DFT results

amorphous InGaZnO4 (cooled at 270 K/ps), Zn atom (bonded to 4 O; 2.56 Å from the defect) at interstitial H (charge -1; as H on metal; nearest metals Ga at 1.7 Å, Zn at 1.8 Å, Zn at 2.6 Å, In at 3.0 Å and Ga at 3.1 Å) by LAK on r²SCAN geometries (remark: such values missed their lab check; a learned potential made the glass; usually not the lowest form at this charge) => C_Q(⁶⁷Zn) 16.0 MHz
Ta(OEt)5 adsorbed on α-cristobalite SiO2(101) with 4.9 single silanols per nm², adsorbed as the whole molecule, 0.61 per square nanometre by r²SCAN+rVV10 => shortest adsorbate–surface Ta–O distance 2.29 Å, d_min(H···O) for O-H···O hydrogen bonds donated by the surface 1.47 Å, largest Ta-O bond length change upon adsorption 0.143 Å, largest C-O bond length change upon adsorption 0.024 Å